First-principles data

tetragonal AuZn2Ga (space group P4/mmm, no. 123), (110) face, 9.8 Å film
functional: LDA
near-Fermi-level density of states (DOS, window half-width ≈ 0.2 eV): 0.257 states/eV per atom